Computed values

[r²SCAN+rVV10] BPSG (Si₂₈B₆P₄O₇₅ model, Si:B:P = 14:3:2), reaction Si-O + CH3OH → Si-OCH3 + H-O of one molecule with one Si-O bond, at the bond with the lowest TS energy found (remark: barely checked against measurements; the glass is a bond-switching model; probably about 0.2 eV too low, to judge by coupled cluster on molecules; a higher saddle may lie on the way): activation barrier (from the molecule's lowest state beside the bond) = 0.64 eV
[rev-vdW-DF2//r²SCAN+rVV10] hydroxylated wurtzite ZnO(0001) with 5.6 bridging OH/nm², reaction O-H* + Ga(NMe2)3 → O-Ga(NMe2)2* + HNMe2 (first ligand exchange), in-plane supercell area 1.08 nm² (remark: r2SCAN+rVV10 missed its lab check on barriers; a higher saddle may lie on the way; a more strongly bound state lies off this path; the polar slab has an unscreened field): activation barrier (from the adsorbed state) = 0.60 eV
[r²SCAN+rVV10] α-cristobalite SiO₂(101) surface with 4.9 single silanols/nm², etch step (*CH2)2(*O)SiF + H2O(g) → (*CH2)2SiF(OH) + *OH (H2O breaking the Si-O back bond; CH2 in place of two of the site's O neighbours), A_cell = 1.63 nm² (remark: this method missed its lab check on barriers): activation barrier (from the adsorbed state) = 1.86 eV, transition-state energy (relative to the separated reactants) = 1.15 eV, reverse barrier = 0.88 eV
[rev-vdW-DF2//r²SCAN+rVV10] GaAs (001) (clean, c(4x4) beta reconstruction), reaction CCl4(g) → CCl3* + Cl* (dissociative adsorption) at the two atoms of one dimer (bare As and bare As), site: central dimer of a block, cell area: 1.28 nm² (remark: r2SCAN+rVV10 missed its lab check on barriers; its electronic state is in doubt; the path was followed in a higher electronic state; the saddle may be that of another motion): activation barrier (from the adsorbed state) = 1.07 eV, transition-state energy (relative to the separated reactants) = 0.68 eV, reverse barrier = 0.87 eV, overall barrier (largest rise from any state to a later one) = 1.07 eV
[r²SCAN+rVV10] otherwise unpassivated InN(101̄0) surface, reaction Cl* + H* → HCl(g) (recombinative desorption) at two bonded surface atoms (In-Cl and N-H), in-plane supercell area 1.61 nm² (remark: this method missed its lab check on barriers; no saddle was found): activation barrier = 3.28 eV
[ωB97M-V//r²SCAN+rVV10] a-Al₂O₃ with 7.2 F/nm², ligand transfer F* + NbCl5 → Cl* + NbFCl4, which hands Cl to a top Al atom (originally bonded to 2 O and 2 F), 1.11 nm² slab cell (remark: r2SCAN+rVV10 missed its lab check on barriers; a higher saddle may lie on the way; one patch of a glass that a learned potential made; the surface is metastable, as it has a lower form): activation barrier (from the adsorbed state) = 0.66 eV, transition-state energy (relative to the separated reactants) = -0.84 eV, reverse barrier (from the adsorbed products) = 0.16 eV, overall barrier (largest rise from any state to a later one, desorption included) = 1.42 eV
[r²SCAN+rVV10] H-terminated Ge(001)-(2×1) except at the reaction site, reaction Si3H8(g) → Si2H5* + SiH3* (dissociative adsorption; Si2H5 goes to the Ge atom and SiH3 to the Sn atom) at neighbouring atoms of two dimers in one row (bare Ge and bare Sn), in-plane supercell area 2.56 nm² (remark: this method missed its lab check on barriers; a lower path may exist): activation barrier (from the adsorbed state) = 0.44 eV, transition-state energy (relative to the separated reactants) = -0.19 eV, reverse barrier = 1.80 eV, overall barrier (largest rise from any state to a later one) = 0.44 eV
[r²SCAN+rVV10] H/Ge(110) at a coverage of one H on every top-layer Ge atom, etch step (*Ge)(*GeH)Ge(OH)2 + H2O(g) → (*Ge)Ge(OH)3 + *GeH2 (H2O breaking the Ge-Ge chain bond; once the site has reacted with 1 H2O), A_cell = 1.36 nm² (remark: this method missed its lab check on barriers): activation barrier (from the adsorbed state) = 1.68 eV, transition-state energy (relative to the separated reactants) = 1.19 eV, reverse barrier = 0.76 eV
[RPBE//r²SCAN+rVV10] hydroxylated monoclinic HfO₂(1̄11) with 2.3 terminal and 2.3 bridging OH/nm², reaction O-H* + WCl5 → O-WCl4* + HCl (first ligand exchange), in-plane supercell area 1.31 nm² (remark: r2SCAN+rVV10 missed its lab check on barriers; a higher saddle may lie on the way; other bonds change too): activation barrier (from the adsorbed state) = 1.61 eV
[rev-vdW-DF2//r²SCAN+rVV10] amorphous Si₃N₄ functionalized with NH₂ (4.3/nm²) and NH (4.3/nm²), etch step (*N)3Si(NH2) + HCl(g) → (*N)3SiCl + NH3(g) (HCl replacing NH2), reacting Si initially has N nearest neighbors at 1.72, 1.75, 1.77 and 1.77 Å and loses its bond to the one at 1.72 Å, 1.16 nm² cell (remark: r2SCAN+rVV10 missed its lab check on barriers; a higher saddle may lie on the way; its edge-sharing tetrahedra may be unusually reactive; one patch of a glass that a learned potential made; one site of one small amorphous model; the saddle covers only a later part of the step; the surface is metastable, as it has a lower form): activation barrier (from the adsorbed state) = 1.68 eV, transition-state energy (relative to the separated reactants) = 0.38 eV
[HSE06-D3(BJ)//r²SCAN+rVV10] clean monoclinic WO₃(001) surface, etch step HF(g) → F (on 1 W) + H (on 1 O) (HF splitting its H-F bond, starting over W and O), 1.08 nm² slab cell (remark: not checked against measurements): activation barrier (from the adsorbed state) = 0.25 eV, transition-state energy (relative to the separated reactants) = -0.29 eV, overall barrier (largest rise from any state to a later one) = 0.25 eV
[r²SCAN+rVV10] clean InAs(110), reaction SiH4(g) → SiH3* + H* (dissociative adsorption; SiH3 goes to the As atom and H to the In atom) at two bonded surface atoms (bare In and bare As), 1.57 nm² cell (remark: this method missed its lab check on barriers): activation barrier (from the adsorbed state) = 1.23 eV, transition-state energy (relative to the separated reactants) = 0.91 eV, reverse barrier = 0.27 eV, overall barrier (largest rise from any state to a later one) = 1.23 eV
[r²SCAN+rVV10] F-saturated diamond(100)-(2×1) dimer rows, one F per dimer atom, etch step (*C)2(*CF)CF + F(g) → (*C)2CF2 + *CF• (F• breaking the C-C dimer bond), 1.01 nm² slab cell (remark: this method missed its lab check on barriers; semilocal DFT tends to lower or remove radicals' barriers): activation barrier (from the adsorbed state) = 2.26 eV, transition-state energy (relative to the separated reactants) = 2.15 eV, reverse barrier = 1.10 eV
[HSE06-D3(BJ)//r²SCAN+rVV10] clean Si(111)-(2×2) adatom reconstruction, reaction H2S(g) → SH* + H* (dissociative adsorption; SH goes to the Si adatom and H to the Si rest atom) at an adatom and the nearest rest atom (bare Si and bare Si), in-plane supercell area 1.54 nm² (remark: r2SCAN+rVV10 missed its lab check on barriers): activation barrier (from the adsorbed state) = 0.01 eV, transition-state energy (relative to the separated reactants) = -0.47 eV, reverse barrier = 1.96 eV
[r²SCAN on r²SCAN+rVV10 geometries] amorphous TiSi2O6, reaction Si-O + H2O → Si-OH + H-O of one molecule with one Si-O bond, at one 1.61 Å bond picked as typical, with the attacked Si bonded to 4 O, and the leaving O to 2 Si at an angle of 134° to the bond (remark: barely checked against measurements; a learned potential made the glass; other bonds change too; probably about 0.2 eV too low, to judge by coupled cluster on molecules; the search is unsure in glasses with a metal; includes the molecule's move from another atom, where it may react more easily; the attacked bond doesn't fully break): activation barrier (from the molecule's lowest state beside the bond) = 2.15 eV
[rev-vdW-DF2//r²SCAN+rVV10] bare AlAs(110), reaction H2Se(g) → SeH* + H* (dissociative adsorption; SeH goes to the Al atom and H to the As atom) at two bonded surface atoms (bare Al and bare As), A_cell = 1.36 nm² (remark: r2SCAN+rVV10 missed its lab check on barriers): activation barrier (from the adsorbed state) = 0.71 eV, transition-state energy (relative to the separated reactants) = -0.30 eV, reverse barrier = 0.96 eV
[r²SCAN+rVV10] clean Pd(111), reaction TiCl4 → TiCl3* + Cl* (dissociative adsorption), in-plane supercell area 1.05 nm² (remark: this method missed its lab check on barriers; r2SCAN+rVV10's magnetism here may be an artefact): activation barrier (from the adsorbed state) = 0.13 eV, transition-state energy (relative to the separated reactants) = -2.05 eV, reverse barrier = 0.20 eV, overall barrier (largest rise from any state to a later one) = 0.13 eV
[RPBE//r²SCAN+rVV10] stepped Si(001)-(2×1) with rebonded SB steps, H-terminated except at the reaction site, reaction CH3* + H* → CH4(g) (recombinative desorption) at two neighbouring rebonded atoms at a step's foot (Si-CH3 and Ge-H), in-plane supercell area 4.73 nm² (remark: r2SCAN+rVV10 missed its lab check on barriers; a state with two lone dangling bonds may have a lower, spin-polarized form): activation barrier = 2.54 eV, reverse barrier (from the adsorbed products) = 1.12 eV
[HSE06-D3(BJ)//r²SCAN+rVV10] clean GaN(10-10), reaction Mg(C5H5)2(g) → MgC5H5* + C5H5* (dissociative adsorption; MgC5H5 goes to the N atom and C5H5 to the Ga atom) at two top atoms that face each other across a trough (bare Ga and bare N), 1.32 nm² cell (remark: r2SCAN+rVV10 missed its lab check on barriers; a higher saddle may lie on the way; a lower path may exist; crowded by its periodic images; the saddle covers only a later part of the step): activation barrier (from the start of the path) = 0.42 eV, transition-state energy (relative to the separated reactants) = -2.60 eV